Calculated properties

gallium substituting for indium together with added hydrogen near the amorphous HfO<sub>2</sub>/amorphous In<sub>2</sub>O<sub>3</sub> interface, in the amorphous In<sub>2</sub>O<sub>3</sub>, 3.1 Å away from interface 1 by HISS (remark: one site in one model; the same calculation in HSE06 missed its lab check) → thermodynamic transition level ε(+3/+1) relative to the valence band maximum of amorphous In<sub>2</sub>O<sub>3</sub> 1.96 eV